* h-boron nitride [#194], N-site vacancy adjacent to the H interstitial, at the measured lattice, charge -1, C1 but nearly Cs symmetry, atom: the defect's H, with 1 B as neighbours: r2SCAN on-site force constant along the stiffest axis (all other atoms fixed) 26.3 eV/Å², on-site force constant along the intermediate principal axis (all other atoms fixed) 4.18 eV/Å², self-force constant along the softest principal axis with the rest of the lattice frozen 3.08 eV/Å², decrease in harmonic zero-point energy on replacing hydrogen with deuterium 82 meV
* SiH3 on Si-precovered Rh(111) (9.9 Si/nm²), 1.01 nm² of surface per periodic cell: rev-vdW-DF2 (remark: this method missed its lab check on clean surfaces) formation energy ΔEf with respect to gaseous SiH4 and H2 -0.79 eV
* amorphous In-Ga-O with In:Ga = 3:1, O atom (bonded to 4 In; 3.74 Å from the defect) at an O vacancy holding one H (charge +1; as H on metal; the missing O was bonded to 1 In and 2 Ga; nearest metals Ga at 1.7 Å, In at 2.2 Å, Ga at 2.4 Å, Ga at 2.7 Å and Ga at 3.5 Å): r2SCAN (remark: not checked against measurements; a learned potential made the glass; without the cell's charged background, about 0.2 eV higher per unit of positive charge; with the core hole its sign may differ) initial-state chemical shift of the O 1s binding energy from its mean in the defect-free film -0.20 eV, O 1s binding energy shift without final-state effects, relative to the same atom in the absence of the defect 0.09 eV
* Cu2O(100) with 5.6 bridging OH/nm² (model of native copper oxide), reaction Hf(NMe2)4 → Hf(NMe2)3* + NMe2* (Hf(NMe2)4 = tetrakis(dimethylamido)hafnium) at a full inhibitor layer of butylphosphonic acid (bound by BuPO3H2 + OH* → PC4H10O3* + H2O; 5.6 per nm²), A = 1.43 nm², P = 10 Pa: transition-state theory on optB88-vdW//r2SCAN+rVV10 (remark: not checked against measurements; a surface atom is drawn up, over an unknown barrier; an inhibitor lifts off the surface, over an unknown barrier; from a constrained structure, not a true saddle; includes a rearrangement of the surface; its electronic state is in doubt; the final products' energy is unknown; with estimated vibrations) log10 of the net rate per site in s⁻¹ at 150 °C, ignoring competing reactions -69.1, log10 of the net rate per site in s⁻¹ at 250 °C, ignoring competing reactions -56.8, log10 of the net rate per site in s⁻¹ at 350 °C, ignoring competing reactions -48.5
* 4H-SiC [P63mc], F on C's site next to interstitial F, 4H polytype, charge +2, on the C site with 4 Si at 1.89 Å, atom: F with 2 Si at 1.76 to 1.80 Å and 1 F at 2.03 Å, part of the defect: HSE06 ΔSCF on r2SCAN geometries (remark: such values missed their lab check, which had only other elements) F 1s BE shift referenced to the fluorine-on-carbon defect with charge +1 0.56 eV
* α-cristobalite SiO2(101) surface with 4.9 single silanol groups per nm², Zr atom (in C7H11NZr; bonded to N and 5 C, and to 2 O of the surface) of the adsorbed product of the step O-Zr(C5H5)(NMe2)2* + H → O-Zr(C5H5)(NMe2)* + HNMe2 (earlier: ZrCp(NMe2)3 binds at O-H and loses NMe2 as HNMe2), θ = 0.61 nm⁻²: HSE06 ΔSCF on r2SCAN+rVV10 geometries (remark: its lab check passed, but had no case like this; its calibration, in a metal, may not carry over; the product may have lower forms; about the mean of a spin-split line; less sure for a transition metal in a compound) EB(Zr 3d5/2) (adsorbate-free surface E_vac = 0, calibrated to one experimental line) 185.47 eV
* gaseous WOCl4(SMe2), name: tetrachloro(dimethyl sulfide)oxotungsten: ωB97M-V without VV10//ωB97X-D3(BJ) permanent dipole moment (PDM) 4.51 D
* tetragonal molybdenum disilicide [#139], freestanding 0.68-nm-thick (110)-oriented thin film, 3 atomic layers thick, top surface covered by an ordered fluorine overlayer at 5.6 atoms nm⁻², T = 300 K, current ∥ [1-10]: r2SCAN (remark: not checked against measurements) width-normalised ballistic conductance for a chemical potential shift of -0.2 eV 6.36 G₀/nm, width-normalised ballistic conductance for a chemical potential shift of -0.1 eV 5.19 G₀/nm, width-normalised ballistic conductance for a chemical potential shift of +0.1 eV 3.85 G₀/nm, width-normalised ballistic conductance for a chemical potential shift of +0.2 eV 4.10 G₀/nm